crystal; space group; case; functional; remark; WF [eV]
V3C2; Cmcm; (010) surface, 4.6 Å film; r²SCAN; -; 4.7
FeRh4Si2; R-3m; (10-11) surface, 6.9 Å film; rMS-RPBEl; -; 4.3
IrNiCu4(110); P4/mmm; thickness t = 9.2 Å; HSE06; -; 4.9
LaAg2Al2(100); I4/mmm; thickness t = 6.7 Å; r2SCAN+D4; -; 3.7
LiCu2Si(110); Fm-3m; thickness t = 8.0 Å; HSE06; -; 4.0
Ru2IrCo(11-20); P-6m2; thickness t = 6.7 Å; GGA-PBEsol; -; 4.7
Ru2BiO6; P-31m; (11-20) surface, 5.2 Å film; r²SCAN; -; 5.5
cobalt arsenic sulfide(010); Pmn21; thickness t = 4.5 Å; GGA-PBEsol; doubtful; 4.7
NiSeS; R-3m; sheet, 1 layer; HSE06+D3(BJ); -; 4.9
CoAgAl2(100); I-4m2; thickness t = 9.1 Å; GGA-PBEsol; -; 4.5
TiZnBi; -; (001) surface slab, t_film ≈ 14 Å, surface ∥ parent {001}_tet, Sb replacing the outermost Bi; SOGGA; -; 4.4
SrMg5In2(010); Immm; thickness t = 8.7 Å; HSEsol; -; 3.5
ZrCoGe(001); P4/nmm; thickness t = 19.2 Å; r²SCAN; -; 3.0
Zr4PtCu(110); P4/mmm; thickness t = 7.0 Å; r²SCAN; -; 3.8
RuRh3(111); Pm-3m; thickness t = 8.7 Å; r²SCAN; -; 5.1
YCoSi(100); P4/nmm; thickness t = 7.8 Å; BEEF-vdW; -; 3.6
La3Cu(100); Imm2; thickness t = 7.2 Å; r2SCAN+SOC; -; 2.9
La6Ag5Al; -; (010) film, about 8 Å thick ({110} on the underlying cubic axes); PBEsol+D3(BJ); -; 3.1
MgFe4Rh5(110); P4/mmm; thickness t = 6.3 Å; GGA-PBEsol; -; 4.8
TiTa6W5(001); Immm; thickness t = 20.5 Å; HISS; -; 5.1
AgZnTe2; I-42d; (110) surface, 6.6 Å film; PBEsol+D3; -; 5.5
Y2Rh2Zn(010); Immm; thickness t = 5.8 Å; r²SCAN; -; 3.5
Mo2AsS2(010); P21/m; thickness t = 4.7 Å; r²SCAN; doubtful; 4.4
RbCrSe2(11-20); P-3m1; thickness t = 3.8 Å; mBEEF; doubtful; 3.5
Nb2CSe2; R-3m; sheet, 3 layers; rev-vdW-DF2; doubtful: the differences between the cells may be largely numerical noise or rounding; 5.1
Ag4Si; P-421c; (110) surface, 7.7 Å film; LDA; -; 4.5
Ti4RhAg(110); P4/mmm; thickness t = 8.5 Å; vdW-DF3-opt2; -; 4.3
ZrMoSi; Pnma; (010) surface, 7.0 Å film; HSE06; -; 3.8
ScNi2Ga(110); Fm-3m; thickness t = 6.3 Å; GGA-PBEsol; -; 4.1
Ir2Pd3(10-11); R-3m; thickness t = 7.1 Å; GGA-PBEsol; -; 5.2
Pd3S2(0001); R32; thickness t = 10.3 Å; GGA-PBEsol; -; 5.4
Ta3Nb4Mn(110); P4/mmm; thickness t = 4.5 Å; HISS; doubtful: the cells may be in different spin or electronic states, so their differences needn't come from the stated change; 4.6